Ru (P6<sub>3</sub>/mmc), N_i–P_Ru defect pair, 96-site supercell, 2.48 Å apart, sharing no host neighbours, N beside 5 Ru; r²SCAN; relaxation volume change ΔV<sub>rel</sub> on pairing 1.1 Å3; largest shift in position of any host atom 0.15 Å; N Bader charge -1.05 e; shortest nitrogen-ruthenium distance 1.97 Å; P Bader charge -0.14 e; shortest phosphorus-ruthenium distance 2.26 Å
Mo (Im-3m), substitutional-interstitial W-O pair (W on the Mo site), 108-site supercell, 3.54 Å apart, sharing 2 host neighbours, O beside 6 Mo; r²SCAN; relaxation volume change ΔV<sub>rel</sub> on pairing 0.0 Å3; largest shift in position of any host atom 0.37 Å; W Bader charge -0.17 e; shortest tungsten-molybdenum distance 2.72 Å; W off-site displacement 0.02 Å; O Bader charge -1.28 e